First-principles data

Task: estimate the GGA-PBE result for InGa₃Al₂P₆ (#6) (under uniaxial strain of +1% in the [010] direction).
Answer: lattice constant a 5.546 Å, lattice constant b 3.981 Å, lattice constant c 11.85 Å, density 3.578 g/cm³, mean distance to the nearest neighbour 2.397 Å and shortest distance from In to its first shell of neighbours 2.533 Å

Task: estimate the PET-OMat-S (machine-learned potential) result for In₃AlN₃Sb (#6).
Answer: bulk modulus 78 GPa

Task: estimate the LDA result for ordered AlAs₀.₅Sb₀.₅ (#160).
Answer: elastic constant C13 32.60 GPa, elastic constant C33 127.8 GPa and elastic constant C44 32.24 GPa

Task: estimate the GGA-PBEsol result for Pb₄GeSeTe₄ (#160) (remark: doubtful).
Answer: mean electron mass 0.12 m_e